When the reaction HfCpCl3 → Hf(C5H5)Cl2* + Cl* (HfCpCl3 = trichloro(cyclopentadienyl)hafnium) at a full inhibitor layer of acetic acid (bound by AcOH → C2H3O2* + ½ H2; 7.4 per nm²), less one molecule per cell, on clean (110) facet of W (cell footprint 1.48 nm²) is calculated with optB88-vdW//r2SCAN+rVV10 (remark: not checked against measurements; its electronic state is in doubt; the inhibitors move aside, over an unknown barrier), the transition-state energy relative to the separated reactants is 1.97 eV and the surface reaction barrier starting from the adsorbed state is 2.51 eV.

When Ag(111)-supported Cu2 cluster (energetically preferred flat adsorption geometry) is calculated with r2SCAN+rVV10, the minimum Cu-Cu interatomic distance in the cluster is 2.42 Å, the closest contact with a surface Ag atom is 2.51 Å, the net atomic charge summed over the cluster, Bader method is 0.08 e, the net Hirshfeld spin moment of the cluster is 0.0 Bohr magnetons and the cluster/support interaction energy with the isolated cluster kept at its adsorbed geometry (positive for attraction) is 3.71 eV.

We ran ωB97M-V//ωB97X-D3(BJ) on gaseous TaO2I (name: iododioxotantalum) and found that its energy change of the cation on relaxation from the neutral geometry is -0.37 eV and its anion relaxation energy (E_relaxed − E_neutral geometry) is -0.19 eV.

When Au substituting for Si at the Σ13 (510)[001] symmetric tilt grain boundary in diamond-cubic Si (substituting for Si 2.8 Å from the boundary plane, charge 0, one solute atom per 1.51 nm²) is calculated with DFT (r2SCAN) (remark: not checked against measurements), the segregation energy relative to a substitutional site in bulk Si (negative = favorable segregation) is -0.45 eV.